Computed values

Task: estimate the TASK on r²SCAN geometries result for β-Ga2O3 (C2/m) with Br on 5.56% of the O sites (3.2×10²¹ cm⁻³) (periodic array of neutral dopants, site beside 3 Ga (1 of them tetrahedral), at the undoped r2SCAN lattice, no spin-orbit coupling) (remark: not checked against measurements; forms that distort the whole host were lower).
Answer: number of free electrons per dopant 1

Task: estimate the LAK + Landauer transport result for C at the Σ7 (321)[-111] symmetric tilt grain boundary in fcc Rh (interstitial, 3.7 solute atoms per nm²) (remark: the same calculation in r2SCAN missed its lab check on pure metals' clean boundaries; may not be converged).
Answer: specific resistance added to the clean boundary's -0.004 fΩ m², specific resistance 0.491 fΩ m², mean electron reflection probability 53.3 % and Landauer conductance per area 1.086 ×10¹⁵ S/m²

Q: What does BEEF-vdW on rescaled rev-vdW-DF2 geometries give for substitutional Al on one Si site 1.5 Å below the Si-terminated CoSi2(111) surface (remark: the same calculation in rev-vdW-DF2 missed its lab check on pure metals; the thin clean slab is slightly more stable with its upper planes slid)?
A: The substitution energy (Al taken from solid Al, Si returned to solid Si) is 0.15 eV and the segregation energy (from the like site 6.1 Å deep, negative if this site is favored) is 0.05 eV.

Q: What does r²SCAN-D4/SMD//B3LYP-D4 give for the breaking of the Si-N bond of the SiN_x model cluster Si(NH2)F2-NH2 by the HF/H3O⁺ pair in water (3 additional explicit water molecules, 1 M preassociated etchant, associative pathway) (remark: this method missed its lab check)?
A: The Gibbs energy of the fifth intermediate relative to the separated reactants (adduct, 25 °C) is -129.3 kJ/mol, the Gibbs energy of the fifth transition state relative to the separated reactants (Si-N breaks, 25 °C) is -67.7 kJ/mol and the Gibbs energy of the product complex relative to the separated reactants (25 °C) is -149.2 kJ/mol.

Task: estimate the r²SCAN+rVV10 result for a substrate-free film of 6 cation layers cut parallel to (10-10) from a wurtzite-type AlN crystal (P63mc) (2 by 1 cell, each surface having taken up 1 NH3 for every 31 Å²) (remark: not checked against measurements).
Answer: mean bond length in cation layer 1 (counted from the surface, mean of both faces) 1.889 Å, mean bond length in cation layer 2 (counted from the surface, mean of both faces) 1.889 Å and mean bond length in cation layer 3 (counted from the surface, mean of both faces) 1.888 Å

Task: estimate the PBEsol + Boltzmann transport with electron-phonon scattering result for Au2Be (I4/mmm) (remark: the same calculation in r2SCAN missed its lab check on Hall coefficients for a constant mean free path; the functionals disagree on the Hall coefficient's sign).
Answer: ordinary weak-field Hall coefficient at 295 K (negative if electron-like) (field along a) 0.221 ×10⁻¹⁰ m³/C, ordinary weak-field Hall coefficient at 295 K (negative if electron-like) (field along c) -0.166 ×10⁻¹⁰ m³/C, ordinary weak-field Hall coefficient at 295 K (negative if electron-like) (averaged over directions) 0.092 ×10⁻¹⁰ m³/C and phonon-limited Hall mobility at 295 K (from the means over directions) 1.4 cm²/(V s)

Task: estimate the r²SCAN ΔSCF on r²SCAN+rVV10 geometries result for a C atom (in C4H12NO3Si; bonded to 2 H, O and Si) of the adsorbed product of the step O-SiMe2(NMe2)* + O3 → O-SiMe(NMe2)(CH2-OOOH)* (earlier: SiMe2(NMe2)2 binds at O-H and loses NMe2 as HNMe2) on α-cristobalite SiO2(101) with 4.9 single silanols per nm² (coverage 0.61 per nm²) (remark: not checked against measurements; the product may have lower forms).
Answer: core-level C 1s binding-energy shift (relative to C bonded to 3 H and Si in gaseous SiMe2(NMe2)2) 1.99 eV, initial-state part of the C 1s shift (relative to C bonded to 3 H and Si in gaseous SiMe2(NMe2)2) 2.68 eV and final-state (screening) part of the C 1s shift (relative to C bonded to 3 H and Si in gaseous SiMe2(NMe2)2) -0.69 eV

Q: What does LAK on r²SCAN geometries give for an O atom (bonded to 1 In and 2 Ga; 2.45 Å from the defect) at interstitial H (charge -1; as H on metal; nearest metals Ga at 1.6 Å, In at 2.2 Å, Ga at 3.0 Å, Zn at 3.0 Å and Ga at 3.3 Å) in amorphous In-Ga-Zn-O (In:Ga:Zn = 2:3:1) (remark: such values missed their lab check; a learned potential made the glass; usually not the lowest form at this charge; includes a lasting rearrangement of the glass)?
A: The quadrupole coupling C_Q of ¹⁷O is 4.53 MHz.

Q: What does r²SCAN ΔSCF on r²SCAN+rVV10 geometries give for an F atom (bonded to C; F-C 1.36 Å; one of 4 alike) of intact adsorbed hexafluorobutadiene on clean Cu(111) (adsorbate coverage of 1.14 per nm²) (remark: its lab check passed, but had no case like this)?
A: The core-level F 1s binding energy (from the Fermi level, calibrated to one measured line) is 685.80 eV.

Q: What does rev-vdW-DF2 give for SiMe3(OH) adsorbed on bare Co(0001) (non-dissociative adsorption, θ = 1.19 nm⁻²)?
A: The shortest bond from adsorbate O to surface Co is 2.13 Å.

Task: estimate the hybrid DFT (HSE06) result for B-doped wurtzite AlN with B on 8.33% of cation sites, filling adjacent (0001) planes one after another (Al44B4N48 supercell, zero stress, monodomain) (remark: the same calculation in r2SCAN+rVV10 missed its lab check).
Answer: piezoelectric constant d33 5.1 pm/V, piezoelectric constant d31 -2.1 pm/V, piezoelectric constant d15 -2.1 pm/V and piezoelectric constant d33,f of a clamped film (along c) 3.93 pm/V

Task: estimate the transition-state theory on r²SCAN+rVV10 result for the reaction O-H* + Hf(NMe2)4 → O-Hf(NMe2)3* + HNMe2 (Hf(NMe2)4 = tetrakis(dimethylamido)hafnium) at a full inhibitor layer of (dimethylamino)trimethylsilane (bound by SiMe3(NMe2) + H* → SiC3H9* + C2H7N; 2.5 per nm²) on a-HfO2 (6.7 OH/nm²) (1.19 nm² supercell, gas pressure 10 Pa) (remark: not checked against measurements; a surface atom is drawn up, over an unknown barrier; one patch of a glass that a learned potential made; the top may be a constrained point on the way into the layer; with estimated vibrations).
Answer: log10 of the reverse rate constant in s⁻¹ (250 °C) 5.5

Q: What does B3LYP-D4/C-PCM give for the first intermediate in the aqueous cleavage of the Si-N bond of Si(NH2)3-N(SiH3)2 (a cluster model of silicon nitride) by NH2OH (by its O) (3 further explicit waters, etchant at 1 mol/L, associative path; at this point: adduct)?
A: The Si-N distance (bond to the leaving group) is 1.770 Å, the Si-O distance (new bond) is 1.776 Å and the angle between the new bond and the bond to the leaving group is 92 degrees.

Q: What does PBEsol on rescaled r²SCAN geometries give for Mo3Al (Pm-3n)?
A: The formation energy is -0.24 eV per atom.

Q: What does transition-state theory on rev-vdW-DF2//r²SCAN+rVV10 give for the reaction [C2H3O2]* + MoCl5 → Cl* + [C2H3O2]MoCl4* at a full inhibitor layer of acetic acid (bound by AcOH → C2H3O2* + ½ H2; 7.6 per nm²) on clean Ru(0001) (1.57 nm² supercell, gas pressure 10 Pa) (remark: not checked against measurements; each molecule is taken to wait as the bound ion; the adsorbed precursor is ionized, so this holds only at about one per cell; the product can fall back, so it assumes a further step that takes 1 s; with estimated vibrations)?
A: The log10 of the net rate per site in s⁻¹, ignoring competing reactions (250 °C) is -17.8, the log10 of the net rate per site in s⁻¹, ignoring competing reactions (400 °C) is -17.0 and the log10 of the net rate per site in s⁻¹, ignoring competing reactions (550 °C) is -16.5.

Task: estimate the r²SCAN + T-matrix result for Sc_{Si} in diamond cubic silicon (Fd-3m) (net charge -1 e) (remark: not checked against measurements; its structure depends on the supercell's size).
Answer: resonant phonon-scattering frequency 2.3 THz